First-principles data

HfOs4Pt (F-43m) was studied in SevenNet-l3i5 (machine-learned potential), where its formation enthalpy equals -0.05 eV/atom.

Within PET-OMAD-S (machine-learned potential), Al3N2Sb (P3m1) is found to have a formation enthalpy of -0.79 eV/atom.

Within r²SCAN+rVV10, Hf2TiC3 (I4/mmm, tetragonal) (remark: doubtful: it includes the strain energy of another functional's geometry) is found to have a formation enthalpy of -1.10 eV/atom.

Pb2HfGeN4 (Cm, monoclinic) was studied in HSE06, where its formation enthalpy equals -0.23 eV/atom.